crystal	space group	theory	remark	result
Mn3PdO8	No. 166	r2SCAN+U+rVV10	-	rate of change of the band gap with pressure -28.4 meV/GPa; calculated bandgap volume deformation potential α_V 1.35 eV; calculated dE_g^dir/d ln V 1.36 eV; slope of ln(magnetic moment) vs. ln(volume) 0.11; hydrostatic bulk modulus 47.4 GPa
SmCrS3	No. 62	DFT-r2SCAN	4f levels left out; 4f moments left out	rate of change of the band gap with pressure -5.8 meV/GPa; calculated bandgap volume deformation potential α_V 0.55 eV; calculated dE_g^dir/d ln V 0.55 eV; slope of ln(magnetic moment) vs. ln(volume) 0.31; hydrostatic bulk modulus 94.7 GPa
Sm2O2(CN2)	No. 164	DFT-r2SCAN	4f levels left out	rate of change of the band gap with pressure 13.2 meV/GPa; calculated bandgap volume deformation potential α_V -1.63 eV; calculated dE_g^dir/d ln V -1.70 eV; hydrostatic bulk modulus 123 GPa
YI3	No. 148	r2SCAN+rVV10	-	rate of change of the band gap with pressure -294 meV/GPa; calculated bandgap volume deformation potential α_V 3.45 eV; calculated dE_g^dir/d ln V 1.90 eV; hydrostatic bulk modulus 11.8 GPa
ZnSiTeO6	No. 163	DFT-r2SCAN	-	rate of change of the band gap with pressure 39.0 meV/GPa; calculated bandgap volume deformation potential α_V -5.97 eV; calculated dE_g^dir/d ln V -6.55 eV; hydrostatic bulk modulus 153 GPa
Sn2GeS4	No. 14	r2SCAN+rVV10	-	rate of change of the band gap with pressure -162 meV/GPa; calculated bandgap volume deformation potential α_V 3.47 eV; calculated dE_g^dir/d ln V 2.92 eV; hydrostatic bulk modulus 21.4 GPa
Tm(SeO3)Cl	Pnma	DFT-r2SCAN	4f levels left out	rate of change of the band gap with pressure -52.4 meV/GPa; calculated bandgap volume deformation potential α_V 1.98 eV; hydrostatic bulk modulus 37.8 GPa
YAuGeTe3	No. 11	r2SCAN+rVV10	-	rate of change of the band gap with pressure -157 meV/GPa; calculated bandgap volume deformation potential α_V 4.35 eV; calculated dE_g^dir/d ln V 3.90 eV; hydrostatic bulk modulus 27.7 GPa
ordered Cd0.5Zn0.5O	No. 160	DFT-r2SCAN	-	rate of change of the band gap with pressure 1.0 meV/GPa; calculated bandgap volume deformation potential α_V -0.12 eV; calculated dE_g^dir/d ln V -0.12 eV; hydrostatic bulk modulus 119 GPa
ZnCoO3	C2/c	r2SCAN+U	-	rate of change of the band gap with pressure -17.0 meV/GPa; calculated bandgap volume deformation potential α_V 2.94 eV; calculated dE_g^dir/d ln V 2.79 eV; slope of ln(magnetic moment) vs. ln(volume) 1.21; hydrostatic bulk modulus 173 GPa
I-Cu2WSe4	-	r2SCAN+rVV10	-	rate of change of the band gap with pressure -79.2 meV/GPa; calculated bandgap volume deformation potential α_V 1.95 eV; calculated dE_g^dir/d ln V 1.74 eV; hydrostatic bulk modulus 24.7 GPa
Ga(IO3)3	No. 173	DFT-r2SCAN	-	rate of change of the band gap with pressure -45.7 meV/GPa; calculated bandgap volume deformation potential α_V 1.58 eV; calculated dE_g^dir/d ln V 1.58 eV; hydrostatic bulk modulus 34.6 GPa